compound & space group & system & method & remark & result & observed \\
\hline
ZrHfBa$_{2}$O$_{6}$ & P4/mmm & - & revPBE & - & calculated bandgap energy 3.38 eV & - \\
In$_{3}$GaAs$_{4}$ & Pmm2 & - & GGA-PBEsol & doubtful & Voigt–Reuss–Hill shear modulus 27.13 GPa; Young's modulus (Voigt–Reuss–Hill average) 70.69 GPa; Hill-averaged Poisson ratio 0.302; Vickers hardness predicted by an empirical model 4.097 GPa; longitudinal sound speed in the polycrystalline material 4.159 km s⁻¹; aggregate shear-wave velocity V$_{S}$ 2.213 km s⁻¹ & - \\
ZnMn2Te4 & Fd-3m & +0.75% biaxial strain in the (111) plane & CHGNet 0.3.0 (machine-learned potential) & - & average volume per atom 27.9 A^3/atom & - \\
Au3NbSe4 & P-43m & - & GGA-PBE & - & average volume per atom 28.7 A^3/atom & - \\
HgMn & Pm$\bar{3}$m & on the lattice of MnPd & GGA-PBE & - & mean nearest-neighbour (NN) spacing 2.704 Å; Hg-site bond length averaged over the 8 nearest neighbours 2.704 Å & - \\
Cu$_{2}$Ba$_{2}$PSb & P$\bar{6}$m2 & +3% biaxial strain in the (0001) plane & GGA-PBEsol & - & strain energy E$_{s}$ 13.59 meV atom⁻¹; mean in-plane normal stress in the tension-positive convention 2.843 GPa & - \\
Zn$_{3}$BeS$_{3}$Se & P3m1 & - & PET-OMat-S (machine-learned potential) & - & elastic modulus C$_{44}$ 30.91 GPa & - \\
InSc$_{2}$N$_{3}$ & I4/mmm & - & GGA-PBEsol & - & calculated bandgap energy 0.46 eV & - \\
monoclinic WO$_{3}$ & P2$_{1}$/c & +1.6% uniaxial strain along [001], other dimensions held & revTPSS & doubtful: a control may not isolate what it is meant to, or may not be quite as described & calculated lowest direct bandgap 1.090 eV & unstrained WO3 (P21/c): smallest direct gap = 3.5 eV (direct optical gap, photoelectrochemical) \\
CrRb$_{3}$H$_{6}$ & I4/mmm & - & GGA-PBEsol & - & net spin moment 0.30 μ_B/atom & - \\
Ti$_{3}$Zr$_{2}$N$_{5}$ & R$\bar{3}$m & +3% biaxial strain in the (0001) plane & MACE-MPA-0 (machine-learned potential) & - & average volume per atom 11.0 A^3/atom & - \\
TiGeO$_{4}$ & Cmmm & +1% biaxial strain in the (010) plane & r²SCAN & - & calculated bandgap energy 1.67 eV & - \\